DFT results

Formula  Space group  Case  Theory  Remark  Result
Ga₂Na₂S₃Se  C2  -  HISS  -  effective mass of electrons 0.28 m_e
NOSrY  P4/mmm  -  HSE12s  -  calculated minimum direct band gap 1.724 eV
B₂LaRhRu₂  Cmmm  -  PET-OMat-S (machine-learned potential)  -  ΔHf -0.51 eV/atom
N₂NbTi₂W  P4mm  -  PBEsol+DMFT  -  largest paramagnetic-state d-shell local moment at long times 0.204 Bohr magnetons; largest instantaneous d-electron local moment 1.643 Bohr magnetons; quasiparticle mass renormalisation 1.177
yttrium chromite  R3̄c  on the lattice of LaCrO3  PET-OMat-S (machine-learned potential)  without LO-TO splitting  highest optical phonon frequency at Γ 616 cm⁻¹
Al4GaSb4As  Imm2  -  PET-MAD-S 1.6 (machine-learned potential)  -  lowest ω_opt(Γ) (< 0 if imaginary) 50.40 cm⁻¹
Pt₂SSe₅Ta  P3m1  -  LDA  -  density of states within about 0.2 eV of the Fermi energy 0.277 states/eV per atom
Al₂ZnZr  P4/mmm  at 1.5 GPa  r²SCAN  without LO-TO splitting  highest optical phonon frequency at Γ 341 cm⁻¹
Rb2BeO2  I4/mmm  -  MACE-MPA-0 (machine-learned potential)  -  elastic stiffness coefficient c44 3.71 GPa; Poisson's ratio (Hill) 0.342; polycrystalline longitudinal sound velocity 3.265 km s⁻¹; vt (polycrystal) 1.599 km s⁻¹; Debye characteristic temperature from elastic data 190.8 K
C₃Ti₂V₂  I4/mmm  -  r²SCAN  -  room-temperature resistivity 39.1 micro-ohm cm
Al₂As₅BGa₂  R3m  +1.5% biaxial strain in the (10-10) plane, other dimensions held  r2SCAN+rVV10  -  elastic strain energy 5.807 meV/atom; average in-plane stress (tensile positive) 2.870 GPa
Mg₃Si₂Sr  Pn3̄m  -  PBEsol+D3(BJ)  doubtful: it includes the strain energy of another functional's geometry  excess enthalpy over a mechanical mixture of Fm3̄m Mg₂Si and Fm3̄m Sr₂Si 153.5 meV/atom